As4BGa4Sb in No. 160 was studied in r2SCAN, where its formation energy from the elements equals -0.17 eV atom⁻¹.